dissociation of adsorbed cyclo[CH(O)CHCHCHCHCH] into adsorbed C₆H₆ and O on the Mo(111) surface by optB88-vdW//rev-vdW-DF2 (remark: not checked against measurements) -> reaction energy for separately adsorbed reactants and products -1.16 eV
the reaction [CH3][N]1[Si]2[N]([CH3])[C]12[CH3]* → cyclo[C(CH3)N(CH3)SiN(CH3)]* on Ru(10-11) by RPBE//rev-vdW-DF2 (remark: not checked against measurements; a bond is so stretched that an adsorbate may be little more than its pieces) -> reaction energy for separately adsorbed reactants and products 0.00 eV